Computed values

At the r2SCAN ΔSCF on r2SCAN+rVV10 geometries level, an N atom (in C7H12HfNO2; bonded to 2 C and Hf; accepting an H bond from O) of the adsorbed product of the step O-Hf(C5H5)(NMe2)2* + H2O2 → O-Hf(C5H5)(NMe2)(OOH)* + HNMe2 (earlier: HfCp(NMe2)3 binds at O-H and loses NMe2 as HNMe2) on hydroxylated α-cristobalite SiO<sub>2</sub>(101) (single silanols, 4.9 OH/nm²) (adsorbate coverage of 0.61 per nm²) (remark: not checked against measurements; the product may have lower forms) shows a N 1s BE shift with respect to N attached to 2 C and one Hf in the free CpHf(NMe2)3 molecule of 0.23 eV, an initial-state contribution to ΔE<sub>B</sub>(N 1s), referenced to the N site with one Hf and 2 C neighbors in Hf(C5H5)(NMe2)3(g) of 0.73 eV and a final-state term of ΔE<sub>B</sub>(N 1s) relative to N bonded to 2 C and Hf in gaseous Hf(C5H5)(NMe2)3 of -0.50 eV.